Calculated properties

ordered Ba0.5Ca0.5O (#129) by HSE06+BSE -> spectral reflectance at 589 nm 11.96 %, index of refraction at 589 nm 2.057
Ag2CdS2 (#14) by r2SCAN meta-GGA -> θD^el 144.2 K
half-Heusler YNiBi (F-43m), -2% biaxial strain in the (001) plane by GGA-PBEsol -> softest optical mode frequency at q = 0 (negative if unstable) 150.2 cm^-1
SrPbHf2O6 (#44) by HSE06 hybrid DFT -> formation enthalpy -3.11 eV per atom
NbPt7 (#225) by HSE06 hybrid DFT -> theoretical band gap Eg 0.00 eV
LaZrAs2 (#166) by SevenNet-l3i5 (machine-learned potential) -> V/N 24.3 A^3/atom
PICl6 (#113), P = 4 GPa by HSE06+D3 -> volumetric strain -22.97 %
ordered SrAgP0.5Sb0.5 (#187) by HSE12 -> softest optical mode frequency at q = 0 (negative if unstable) 46.36 cm^-1
LiICl2 (P63/mmc) by SOGGA11 -> me* 0.83 m_e
CaS2 (C2/c) by MACE-MPA-0 (machine-learned potential) -> V/N 22.7 A^3/atom
NaGaAsH (#186) by SevenNet-l3i5 (machine-learned potential) (remark: without LO-TO splitting) -> highest optical phonon frequency at Γ 1308 cm^-1
Cr2Se2ClI (Pmm2) by r²SCAN+SOC -> highest spin magnetic moment among all atomic sites 3.153 μ_B, largest orbital moment magnitude on any atom 0.020 μ_B
MgBeMn2Te4 (Cm) by HSE06 hybrid DFT -> me* 0.70 m_e
RhSn (#221) by PBEsol+DMFT -> long-time d-shell moment in the paramagnet (maximum over sites) 0.094 μ_B, largest instantaneous d-shell magnetic moment 1.125 μ_B, mass enhancement m*/m 1.109
In2Bi2Se5 (P-3m1) by HSE06 hybrid DFT (remark: doubtful: it includes the strain energy of another functional's geometry) -> formation enthalpy -0.42 eV per atom
TiSn2SSe5 (P3m1) by GW (G0W0 from PBE) -> theoretical Eg^dir 1.457 eV